In the lab, unstrained Ru2Ge3 (high-temperature, P-4c2) shows a band gap of 0.34 eV (thermal gap). When tetragonal Ru₂Ge₃ (biaxially strained by +3% in the (001) plane, cell otherwise fixed) is calculated with N12-SX, the calculated energy band gap is 0.87 eV.
We ran hybrid DFT (HSE06) on Mn₃MgSe₃Te (space group P3m1) (remark: not the ground state) and found that its calculated energy band gap is 1.27 eV.
When Li₃Ba₂SrP₃ (lithium barium strontium phosphide) (space group R32) is calculated with DFT-LDA, the calculated energy band gap is 0.75 eV.
When SnTaNbS₆ (tin tantalum niobium sulfide) (space group Cm) is calculated with DFT (PBEsol) (remark: doubtful: the gap is so narrow that the bands may be crossed or inverted), the calculated energy band gap is 0.06 eV.
Experiment gives ZnCu2SiSe4 (wurtz-stannite, Pmn21) a band gap of 2.2 eV (indirect, E parallel to c, extrapolated to 0 K). We ran OFR2 on stannite-type ZnCu₂SiSe₄ and found that its calculated energy band gap is 0.54 eV.
We ran PBEsol+DMFT on VWTaO₆ (vanadium tungsten tantalum oxide) (space group P4₂nm) (remark: not the ground state) and found that its calculated energy band gap is 0.00 eV.
When SrTaP2O8 (space group C2/m) is calculated with hybrid DFT (HSE06), the calculated energy band gap is 0.00 eV.
When MgSn₂As₂ (magnesium tin arsenide) (space group Cmc2₁) is calculated with sX-LDA, the calculated energy band gap is 0.00 eV.